r²SCAN+U predicts that MnCePb₂O₆ (C2/m, no. 12) has an electron effective mass m* of 27.00 mₑ.
r²SCAN+U predicts that Mn₃ClF₅ (Cmmm, no. 65) has an electron effective mass m* of 0.51 mₑ.